Computed values

When Ag7 Cu2(100) surface (space group P-1) (9.6 Å thick film) is calculated with HISS (remark: doubtful: it includes the strain energy of another functional's geometry), the γ_surf is 1.05 J m⁻².

We ran HISS on the (010) surface of FePdSb4 (space group P21/c) (6.4 Å film) (remark: doubtful: it includes the strain energy of another functional's geometry) and found that its γ_surf is 0.62 J m⁻².

We ran N12 on Ga2 N3 Sc1(010) surface (space group Cmc2₁) (8.6 Å thick film) (remark: doubtful: it includes the strain energy of another functional's geometry) and found that its γ_surf is 1.47 J m⁻².

We ran PBEsol on O12 Sc6 Ta1(10-11) surface (space group R-3) (11.8 Å thick film) (remark: doubtful: the cells may differ in a second way, such as a distortion that only some of them made, so their differences needn't come from the stated change) and found that its γ_surf is 1.24 J m⁻².

We ran r2SCAN+rVV10 on the (110) surface of CrNi5Zn4 (space group P4/mmm) (3.6 Å film) (remark: doubtful: it includes the strain energy of another functional's geometry) and found that its γ_surf is 2.28 J m⁻².

We ran LDA on the (010) surface of In2GaP2As (space group Cm) (10.2 Å film) (remark: doubtful: it includes the strain energy of another functional's geometry) and found that its γ_surf is 0.78 J m⁻².

When Ag2 Ca1 In1(10-10) surface (space group P6₃/mmc) (4.1 Å thick film) is calculated with r2SCAN, the γ_surf is 0.95 J m⁻².

We ran r2SCAN+rVV10 on Au1 Pd2 Sn4(0001) surface (space group R-3m) (9.2 Å thick film) (remark: doubtful: it includes the strain energy of another functional's geometry) and found that its γ_surf is 1.07 J m⁻².

When Br6 Cs1 Ge1 Sb1(11-20) surface (space group P312) (10.8 Å thick film) is calculated with r2SCAN, the γ_surf is 0.10 J m⁻².

We ran HSEsol on the (100) surface of Ti5Au2Al (space group I4/mmm) (4.0 Å film) (remark: doubtful: it includes the strain energy of another functional's geometry) and found that its γ_surf is 1.98 J m⁻².

We ran r2SCAN on Al1 Pt1 Sr2(11-20) surface (space group R3m) (4.3 Å thick film) and found that its γ_surf is 0.61 J m⁻².

We ran PBEsol on the (001) surface of Ir2Rh (space group I41/amd) (5.7 Å film) and found that its γ_surf is 3.10 J m⁻².

We ran PBEsol+U on the (11-20) surface of SrNiF6 (space group R-3m) (7.1 Å film) and found that its γ_surf is 0.25 J m⁻².

We ran HSE06 on Fe1 La1 Si2(100) surface (space group Cmcm) (4.1 Å thick film) (remark: doubtful: it includes the strain energy of another functional's geometry) and found that its γ_surf is 1.75 J m⁻².

When Br5 Fr4 Rb1(100) surface (space group Immm) (10.2 Å thick film) is calculated with SCAN+rVV10 (remark: doubtful: it includes the strain energy of another functional's geometry), the γ_surf is 0.22 J m⁻².

We ran PBEsol on the (110) surface of Ta4NbMo5 (space group P4/mmm) (9.0 Å film) and found that its γ_surf is 2.94 J m⁻².

When Ag2 Co1 Cu1(11-20) surface (space group R3m) (5.4 Å thick film) is calculated with EAM (force field), the γ_surf is 1.28 J m⁻².

When Se8 Sn2 Zr3(110) surface (space group C2/m) (13.3 Å thick film) is calculated with HSE06, the γ_surf is 0.34 J m⁻².

When the (100) surface of AuCu2Zn (space group I4/mmm) (5.6 Å film) is calculated with rMS-RPBEl (remark: doubtful: it includes the strain energy of another functional's geometry), the γ_surf is 1.27 J m⁻².

We ran EAM (force field) on Co5 Ni2(001) surface (space group C2/m) (5.4 Å thick film) and found that its γ_surf is 3.23 J m⁻².

When the (11-20) surface of CoCu6Al (space group R-3m) (10.1 Å film) is calculated with HISS (remark: doubtful: it includes the strain energy of another functional's geometry), the γ_surf is 1.52 J m⁻².

We ran r2SCAN on ordered Ge₀.₅Si₀.₅O₂(001) surface (space group P-42₁m) (5.6 Å thick film) and found that its γ_surf is 1.11 J m⁻².

We ran r2SCAN on Al2 As5 B2 In1(11-20) surface (space group R3m) (3.8 Å thick film) and found that its γ_surf is 0.38 J m⁻².

We ran HSE06 on Ag1 Cu3 Ti2(11-20) surface (space group P3m1) (5.4 Å thick film) (remark: doubtful: it includes the strain energy of another functional's geometry) and found that its γ_surf is 1.37 J m⁻².

When Ni1 P2 Si1(11-20) surface (space group P3m1) (6.9 Å thick film) is calculated with r2SCAN, the γ_surf is 1.09 J m⁻².

We ran r2SCAN+D3(BJ)-ATM on Mg3 Sc3 Y1(0001) surface (space group P6₃/m) (5.2 Å thick film) and found that its γ_surf is 1.17 J m⁻².

We ran BEEF-vdW on Ir3 Sn2 Ti2(11-20) surface (space group R3m) (6.6 Å thick film) (remark: doubtful: it includes the strain energy of another functional's geometry) and found that its γ_surf is 1.39 J m⁻².

When the (101) surface of rutile SnO2 (space group P42/mnm) (13.3 Å film) is calculated with rigid-ion Morse (force field), the γ_surf is 2.02 J m⁻².

We ran r2SCAN on Pb3 Se5 Sn2(010) surface (space group Immm) (9.1 Å thick film) and found that its γ_surf is 0.26 J m⁻².

We ran rev-vdW-DF2 on the (010) surface of Sr2YSbO6 (space group P21/c) (8.8 Å film) (remark: doubtful: it includes the strain energy of another functional's geometry) and found that its γ_surf is 1.39 J m⁻².

We ran r2SCAN+SOC on Al8 Ir2 V1(001) surface (space group Immm) (16.6 Å thick film) and found that its γ_surf is 2.13 J m⁻².

When Ag8 In2 Mg1(100) surface (space group C2/m) (14.3 Å thick film) is calculated with LDA (remark: doubtful: it includes the strain energy of another functional's geometry), the γ_surf is 1.07 J m⁻².